DFT results

DFT-r2SCAN gives Au8Zn5Ga (space group I-4) a mean ε2 over 800–2500 nm (interband only, no Drude term) of 82.